DFT results

We ran mBJ on monoclinic Ac₄CuAg₃O₄SeS₃ (space group Cm) and found that its calculated electronic band gap is 1.9 eV.

When the (101̄0) surface of rhombohedral Sc₂AsTe (space group R3̄m) (thickness t = 11.3 Å) is calculated with DFT (PBEsol), the workfunction is 3.6 eV.

We ran r2SCAN meta-GGA on Sc replacing Hf in monoclinic Hf₂TiInC (space group P2/m) (1-in-12 replacement) and found that its lattice parameter a is 4.252 angstrom, its b is 4.502 angstrom, its unit-cell parameter c is 4.500 angstrom, its average distance from the impurity site to the 2 nearest atoms is 2.236 angstrom and its volume change per atom is 0.050 %.

We ran r2SCAN meta-GGA on neutral interstitial Se in spinel magnesium scandium selenide (space group Fd3̄m) (28-atom supercell, referenced to the pure elements) and found that its defect formation energy is 1.4 eV.